compound & space group & theory & D$_{calc}$ [g/cm3] & mean nearest-neighbour (NN) spacing [Å] & a [Å] & lattice parameter b [Å] & lattice constant c [Å] & mean Ir-site bond distance (CN = 10) [Å] \\
\hline
ZnIr$_2$La$_2$ & No. 71 & r2SCAN & 10.97 & 2.778 & 4.299 & 5.942 & 8.622 & 2.964 \\